formula; case; method; remark; result
bare W(110); "N atom (bonded to 3 C, and to W of the surface; one of 2 alike) of intact adsorbed 1,3-dimethylimidazol-2-ylidene, coverage 0.88 per nm²"; r²SCAN+rVV10; -; "d_min(N–C) 1.46 Å; longest N–C bond length 1.47 Å; adsorbate–substrate bond distance d(N–W) 2.10 Å; vertical offset Δz from the highest non-H atom of the pre-adsorption surface 2.1 Å"
α-quartz SiO2(0001) with a geminal silanol density of 9.7 nm⁻²; "N atom (in C12H33HfN4; bonded to 2 C and Hf; one of 3 alike) of reacted Hf(NEtMe)4 (turned into C12H33HfN4 (with H from the slab, on O)), θ = 0.70 nm⁻²"; r²SCAN+rVV10; other products may be lower; "d_min(N–C) 1.45 Å; longest N–C bond length 1.46 Å; d_N-Hf 2.03 Å; vertical offset Δz from the highest non-H atom of the pre-adsorption surface 2.7 Å"
hydroxylated (-111) surface of monoclinic HfO2 with 2.3 terminal and 2.3 bridging OH groups per nm²; "N atom (bonded to 2 C and Hf; accepting an H bond from O) of intact adsorbed Hf(NEtMe)4, θ = 0.76 nm⁻²"; r²SCAN+rVV10; -; "d_min(N–C) 1.46 Å; longest N–C bond length 1.47 Å; d_N-Hf 2.17 Å; H···A contact length of the accepted hydrogen bond (D = O) 1.92 Å; vertical offset Δz from the highest non-H atom of the pre-adsorption surface 1.5 Å"
adsorbate-free Cu(111); "N atom (in C6H15InN; bonded to 3 C, and to Cu of the surface) of reacted (3-dimethylaminopropyl)dimethylindium (split into C6H15InN (on Cu) and CH3 (on Cu)), θ = 1.14 nm⁻²"; r²SCAN+rVV10; other products may be lower; "d_min(N–C) 1.47 Å; longest N–C bond length 1.49 Å; adsorbate–substrate bond distance d(N–Cu) 2.22 Å; vertical offset Δz from the highest non-H atom of the pre-adsorption surface 2.5 Å"
bare Mo(110); N atom (bonded to 2 C, and to Mo of the surface) of intact adsorbed 1,2,4-triazole, coverage 0.89 per nm²; r²SCAN+rVV10; -; "d_min(N–C) 1.36 Å; longest N–C bond length 1.42 Å; adsorbate–substrate bond distance d(N–Mo) 2.12 Å; vertical offset Δz from the highest non-H atom of the pre-adsorption surface 2.2 Å"
GaAs(110) with one OH adsorbed at each top-layer Ga site and one H at each top-layer As site; "N atom (in C6H18HfN3; bonded to 2 C and Hf; accepting an H bond from O; one of 3 alike) of the adsorbed product of the step O-H* + Hf(NMe2)4 → O-Hf(NMe2)3* + HNMe2, θ = 0.74 nm⁻²"; r²SCAN+rVV10; "the surface is metastable, as it has a lower form; the product may have lower forms"; "d_min(N–C) 1.45 Å; longest N–C bond length 1.46 Å; d_N-Hf 2.07 Å; H···A contact length of the accepted hydrogen bond (D = O) 2.14 Å; vertical offset Δz from the highest non-H atom of the pre-adsorption surface 2.0 Å"
adsorbate-free Si(100) with buckled Si-Si dimers in a p(2×2) arrangement; "N atom (in C6H18N3Sn; bonded to 2 C and Sn) of reacted Sn(NMe2)4 (split into C6H18N3Sn (on Si) and C2H6N (on Si)), θ = 0.85 nm⁻²"; r²SCAN+rVV10; other products may be lower; "d_min(N–C) 1.44 Å; longest N–C bond length 1.45 Å; d_N-Sn 2.07 Å; vertical offset Δz from the highest non-H atom of the pre-adsorption surface 4.1 Å"
clean (100)-oriented TiN surface; "N atom (bonded to 3 C; one of 2 alike) of intact adsorbed 1,3-dimethylimidazol-2-ylidene, θ = 0.86 nm⁻²"; r²SCAN+rVV10; -; "d_min(N–C) 1.37 Å; longest N–C bond length 1.45 Å; vertical offset Δz from the highest non-H atom of the pre-adsorption surface 3.2 Å"
clean (100)-oriented MgO surface; N atom (bonded to 2 C and Ti) of intact adsorbed Ti(NMe2)4, θ = 0.71 nm⁻²; r²SCAN+rVV10; -; "d_min(N–C) 1.44 Å; longest N–C bond length 1.45 Å; d_N-Ti 1.97 Å; vertical offset Δz from the highest non-H atom of the pre-adsorption surface 4.5 Å"
(0001) face of ruthenium with 25% of its hcp hollows filled by oxygen in a 2×2 superstructure; N atom (bonded to 2 C and Zr, and to Ru of the surface) of intact adsorbed ZrCp(NMe2)3, θ = 0.99 nm⁻²; r²SCAN+rVV10; -; "d_min(N–C) 1.46 Å; longest N–C bond length 1.47 Å; d_N-Zr 2.40 Å; adsorbate–substrate bond distance d(N–Ru) 2.22 Å; vertical offset Δz from the highest non-H atom of the pre-adsorption surface 1.3 Å"
bare AlN(10-10); "N atom (bonded to 2 C and Si, and to Al of the surface; one of 2 alike) of intact adsorbed SiH(NMe2)3, coverage 1.08 per nm²"; r²SCAN+rVV10; at best metastable, as a reacted form is lower; "d_min(N–C) 1.49 Å; longest N–C bond length 1.50 Å; d_N-Si 1.80 Å; adsorbate–substrate bond distance d(N–Al) 2.11 Å; vertical offset Δz from the highest non-H atom of the pre-adsorption surface 2.1 Å"
clean Si-Co-Si trilayer-terminated CoSi2(111); "N atom (in C6H18N3Si; bonded to 2 C and Si, and to Si of the surface; one of 2 alike) of reacted SiH(NMe2)3 (split into C6H18N3Si (on Co and Si) and H (on Co)), θ = 0.91 nm⁻²"; r²SCAN+rVV10; other products may be lower; "d_min(N–C) 1.48 Å; longest N–C bond length 1.49 Å; d_N-Si 1.92 Å; adsorbate–substrate bond distance d(N–Si) 2.01 Å; vertical offset Δz from the highest non-H atom of the pre-adsorption surface 2.1 Å"